DFT results

Task: estimate the GGA-PBEsol result for Sb incorporated on the Ge sublattice (Sb_Ge) in iron digermanide (FeGe2) [I4/mcm] (1 in 16).
Answer: density of states within about 0.4 eV of the Fermi level 0.600 states/eV per atom, spin polarisation near the Fermi level -31.45 %, net spin moment of the cell 8.464 μB and largest spin moment on one atom 1.240 μB

Q: What does HISS give for a (100) surface slab of TiPt5 intermetallic (about 10 Å thick)?
A: The density of states within about 0.2 eV of the Fermi level is 0.514 states/eV per atom.

Q: What does PBEsol+DMFT give for the (010) face of Fe5As (iron arsenide) [Cmmm] (5.9 Å film)?
A: The largest lasting moment of a d shell in the paramagnet is 2.453 μB and the largest instantaneous moment of a d shell is 2.698 μB.

Q: What does GGA-PBEsol give for the (001) face of thallium nickelate (TlNiO3) [Pnma] (5.2 Å film)?
A: The net magnetic moment is 0.2 μB per atom.

Task: estimate the HSE result for Sr3InO (strontium indium oxide) [Pmma].
Answer: density of states within about 0.4 eV of the Fermi level 0.432 states/eV per atom

Task: estimate the HSE result for LaCO [C2/m].
Answer: lattice constant a 7.058 Å, lattice constant b 3.995 Å and lattice constant c 7.345 Å

Task: estimate the r²SCAN result for Nb substituting for Zn in rock-salt ZnO [Fm-3m] (1 in 16).
Answer: substitution energy 1.3 eV

Q: What does GGA-PBEsol give for the (100) face of Mg6AuGa intermetallic [I4/mmm] (12.3 Å film)?
A: The surface energy is 0.7 J/m².

Task: estimate the r2SCAN+rVV10 result for the (100) surface of InPd4Sb3 [Imm2] (8.1 Å film).
Answer: surface energy 1.2 J/m²

Task: estimate the GAM result for Nb5Pd4Au intermetallic [P4/mmm].
Answer: density of states within about 0.2 eV of the Fermi level 0.817 states/eV per atom

Task: estimate the r²SCAN result for N incorporated on the O sublattice (N_O) (next to 2 Ge and 1 Pd) in a sheet of Pd2GeO6 (1 in 30).
Answer: substitution energy 3.9 eV

Q: What does GGA-PBEsol give for a neutral Ta vacancy in Ta2W3C5 [P-6m2] (40-atom cell, from the pure elements)?
A: The formation energy is 4.9 eV.

Q: What does HSE give for the (010) face of Mg2CdS2Se [Cmc21] (3.6 Å film)?
A: The calculated band gap is 4.0 eV.

Q: What does r²SCAN give for Co incorporated on the Pt sublattice (Co_Pt) (next to 8 Al, 1 Cu, 4 Ni and 1 Pt) in Pt2Ni3CuAl6 intermetallic [Cm] (1 in 6)?
A: The substitution energy is 1.1 eV.

Task: estimate the r²SCAN result for Ba2SrBi2 intermetallic [P-3m1].
Answer: bulk modulus 26 GPa

Q: What does r²SCAN give for the (001) surface of PdAuCu3 [C2/c] (4.3 Å film)?
A: The mean distance to the nearest neighbour is 2.563 Å, the distance between the film's outermost nuclei is 2.391 Å and the shortest distance between two atoms is 2.506 Å.

Q: What does HSE give for Hg substituting for Ag (8-fold site) in Ag2ZnAlF7 [Imma] (1 in 8) (remark: doubtful: a hybrid seldom loses a moment, so this one has probably kept a false state from its start)?
A: The calculated widest gap near the Fermi level is 1.952 eV, the calculated gap between filled and empty levels is 0.000 eV, the net spin moment of the cell is 0.000 μB and the largest spin moment on one atom is 0.000 μB.

Q: What does r²SCAN give for Fe4Pt5 intermetallic [I4/mmm]?
A: The lattice constant a is 8.019 Å and the lattice constant c is 3.979 Å.

Q: What does HISS give for Y7Ni2Se2 (yttrium nickel selenide) [Imm2]?
A: The density of states within about 0.4 eV of the Fermi level is 0.586 states/eV per atom.

Task: estimate the r²SCAN result for ordered GaP0.75Sb0.25 [P1].
Answer: lattice constant a 3.971 Å, lattice constant b 6.880 Å and lattice constant c 6.890 Å

Q: What does r²SCAN give for Ge substituting for Ga in chalcopyrite CuGaTe2 [I-42d] (25% Ge)?
A: The lattice constant a is 6.065 Å, the lattice constant c is 12.10 Å, the mean distance from the doped site to its 4 nearest neighbours is 2.763 Å and the change in volume per atom is 1.745 %.

Q: What does r²SCAN give for CuMn2Ge2 [Pmma]?
A: The lattice constant a is 5.087 Å, the lattice constant b is 4.024 Å and the lattice constant c is 6.930 Å.

Task: estimate the BEEF-vdW result for Ba incorporated on the Sr sublattice (Ba_Sr) in SrPdSn3 intermetallic [I4mm] (1 in 5) (remark: doubtful: it includes the strain energy of another functional's geometry).
Answer: substitution energy -0.4 eV

Task: estimate the GGA-PBEsol result for the (100) face of AgAl intermetallic [P4/nmm] (7.1 Å film) (remark: doubtful).
Answer: density of states within about 0.2 eV of the Fermi level 0.385 states/eV per atom